{"formula": "Ba3La2Ge2Te4", "sg": "R3m", "xc": "r2SCAN+rVV10", "shear modulus μ [GPa]": 20, "E [GPa]": 52}
{"formula": "CeHf7O16", "sg": "P-42m", "xc": "r2SCAN", "shear modulus μ [GPa]": 41, "E [GPa]": 115}
{"formula": "CuPt3O4", "sg": "Cmmm", "xc": "r2SCAN+U", "shear modulus μ [GPa]": 45, "E [GPa]": 124}
{"formula": "SnGeTe2", "sg": "Pmc21", "xc": "r2SCAN", "shear modulus μ [GPa]": 13, "E [GPa]": 31}
{"formula": "lutetium tritelluride", "sg": "Cmcm", "xc": "r2SCAN", "shear modulus μ [GPa]": 20, "E [GPa]": 50}
{"formula": "Ca3IrO6", "sg": "R-3", "xc": "r2SCAN", "shear modulus μ [GPa]": 48, "E [GPa]": 125}
{"formula": "W3B5", "sg": "P-62m", "xc": "r2SCAN", "shear modulus μ [GPa]": 227, "E [GPa]": 558}
{"formula": "Mg2VO3", "sg": "P-3m1", "xc": "r2SCAN+U", "shear modulus μ [GPa]": 125, "E [GPa]": 303}
{"formula": "MgCuP", "sg": "F-43m", "xc": "r2SCAN", "shear modulus μ [GPa]": 43, "E [GPa]": 111}
{"formula": "SnBrF", "sg": "P21/c", "xc": "r2SCAN", "shear modulus μ [GPa]": 8, "E [GPa]": 19}
{"formula": "VO", "sg": "R-3", "xc": "r2SCAN", "shear modulus μ [GPa]": 101, "E [GPa]": 249}
{"formula": "Cu2ZnTi2Ta2O12", "sg": "Pnnn", "xc": "r2SCAN+U", "shear modulus μ [GPa]": 114, "E [GPa]": 294}
{"formula": "Li2CuVS4", "sg": "P222", "xc": "r2SCAN", "shear modulus μ [GPa]": 9, "E [GPa]": 24}
{"formula": "Li2Y2MgZr3N7", "sg": "R3m", "xc": "r2SCAN", "shear modulus μ [GPa]": 130, "E [GPa]": 313}
{"formula": "MnCoSi4", "sg": "I41/acd", "xc": "r2SCAN", "shear modulus μ [GPa]": 139, "E [GPa]": 335}
{"formula": "CsCl-type NiGa", "xc": "PBEsol", "shear modulus μ [GPa]": 50, "E [GPa]": 137}
{"formula": "ZnFeOF3", "sg": "P21/m", "xc": "r2SCAN+U", "shear modulus μ [GPa]": 28, "E [GPa]": 70}
{"formula": "Bi2CdSnS5", "sg": "P3m1", "xc": "r2SCAN", "shear modulus μ [GPa]": 16, "E [GPa]": 40}
{"formula": "gallium fluoride", "sg": "R-3c", "xc": "r2SCAN", "shear modulus μ [GPa]": 51, "E [GPa]": 110}
{"formula": "Ba2AuP", "sg": "Cmcm", "xc": "r2SCAN+rVV10", "shear modulus μ [GPa]": 10, "E [GPa]": 27}
{"formula": "MnFeSi2", "sg": "P21", "xc": "r2SCAN", "shear modulus μ [GPa]": 116, "E [GPa]": 290}
{"formula": "ThCoGe3", "sg": "I4mm", "xc": "r2SCAN", "shear modulus μ [GPa]": 53, "E [GPa]": 137}
{"formula": "Cu2ZnGeTe4", "sg": "Pc", "xc": "r2SCAN+rVV10", "shear modulus μ [GPa]": 27, "E [GPa]": 70}
{"formula": "Na5Mn2AlF12", "sg": "P21/c", "xc": "r2SCAN+U", "shear modulus μ [GPa]": 29, "E [GPa]": 74}